Crystal & System & Functional & Remark & Mo 3d5/2 XPS peak position on a Fermi-referenced binding-energy scale calibrated with one measured line [eV] & Mo 3d5/2 chemical shift referenced to the substrate's own Mo 3d5/2 line [eV] \\
\hline
pristine Mo(110) & surface Mo atom (bonded to 10 Mo, and to Cl of the adsorbate; level with the adsorbate-free surface's top heavy atom; one of 6 alike) beside intact adsorbed TiCl4, adsorption density 0.89 nm⁻² & RPBE ΔSCF on r2SCAN+rVV10 geometries & its lab check passed, but had no case like this; partly dissociated, with a bond stretched by over 18%; at best metastable, as a reacted form is lower & 227.71 & -0.18 \\